Compound & Space group & Case & Method & Remark & Surface energy [J/m²] \\
\hline
CaPbO3 & P-1 & (101) surface & r2SCAN & - & 0.87 \\
Au$_2$SnTeS$_2$ (110) surface & No. 44 & - & r2SCAN+rVV10 & - & 0.27 \\
digallium triselenide (Ga$_2$Se$_3$) & No. 166 & (0001) slab & r2SCAN+D4 & - & 0.14 \\
HoZnIn (10$\bar{1}$2) surface & No. 194 & - & r2SCAN & - & 1.01 \\
Mn$_3$Al$_5$ (112) surface & No. 139 & - & r2SCAN & - & 1.52 \\
strontium yttrium tantalate (Sr$_2$YTaO$_6$) & No. 14 & (111) slab & r2SCAN & - & 1.26 \\
Cs$_2$BaNb$_2$O$_7$ (100) surface & No. 42 & - & r2SCAN & - & 0.09 \\
NbVO$_5$ (001) surface & No. 129 & - & r2SCAN & - & 0.34 \\
Hf$_5$ZrN$_6$ (10$\bar{1}$) surface & No. 12 & - & r2SCAN & - & 1.63 \\
KP3O8 & P-3 & (11-20) surface & r2SCAN & - & 0.57 \\
Ba3YMg4 & P4/mmm & (103) surface & r2SCAN & - & 0.57 \\
NdCu4Ag & F-43m & (111) surface & r2SCAN & - & 1.36 \\
RuIn$_3$Al$_8$Sb$_{12}$ (10$\bar{1}$) surface & No. 1 & - & r2SCAN+rVV10 & perhaps lowered by a distortion & 0.72 \\
ThRh2Si2 & I4/mmm & (104) surface & r2SCAN & - & 1.67 \\
CsPaO3 & Pm-3m & (310) surface & r2SCAN & - & 0.80 \\
Hf$_5$O$_2$ (310) surface & No. 15 & - & r2SCAN & - & 2.11 \\
LaIr$_2$Ge$_2$ (001) surface & No. 129 & - & r2SCAN+rVV10 & - & 1.70 \\
CdTi$_3$N$_2$ (10$\bar{1}$0) surface & No. 194 & - & LDA & - & 2.03 \\
ordered Hg$_{0.5}$Cd$_{0.5}$S (001) surface & No. 115 & - & r2SCAN+rVV10 & may be polar & 1.60 \\
orthorhombic perovskite strontium stannate (001) surface & No. 62 & - & r2SCAN+rVV10 & - & 1.62 \\
PtGe$_{64}$ (10$\bar{1}$1) surface & No. 166 & - & r2SCAN & - & 0.97 \\
Ag$_2$CuSbS$_4$ (110) surface & No. 121 & - & r2SCAN+rVV10 & - & 0.46 \\
CdIn$_4$Sb$_4$S (11$\bar{2}$3) surface & No. 160 & - & r2SCAN+rVV10 & - & 0.60 \\
AlVO$_3$ (01$\bar{1}$) surface & No. 148 & - & r2SCAN+U+rVV10 & - & 1.80 \\
La3AlTe6 & Cmc21 & (221) surface & r2SCAN & - & 0.39 \\
InIrO$_4$ (100) surface & No. 13 & - & r2SCAN+rVV10 & - & 1.40 \\
PdSi$_{15}$C$_{16}$ (021) surface & No. 8 & - & r2SCAN & may be polar & 2.46 \\
LuAg$_2$Cd (110) surface & No. 225 & - & r2SCAN & - & 1.09 \\
pyrochlore yttrium dititanate (100) surface & - & - & r2SCAN & - & 1.76 \\
Rb$_3$ScV$_2$O$_8$ (0001) surface & No. 164 & - & r2SCAN & - & 0.34 \\
NaV$_3$O$_7$ (021) surface & No. 5 & - & r2SCAN & may be polar & 0.71 \\
Be8Cd8Si16BiAs31 & P1 & (110) surface & r2SCAN & may be polar & 0.72 \\